First-principles data

[r2SCAN] strontium ruthenium niobium oxide (Sr4RuNbO8) (space group Cmmm, No. 65): distance to the next valence band of its spin = 0.24 eV
[r2SCAN+rVV10] RbRuBrCl6 (space group P1, No. 1): distance to the next valence band of its spin = 0.50 eV
[r2SCAN+U] WOF3 (space group P2_12_12_1, No. 19): distance to the next valence band of its spin = 0.00 eV
[r2SCAN+U] BaFeO2Br (space group C2/m, No. 12): distance to the next valence band of its spin = 0.33 eV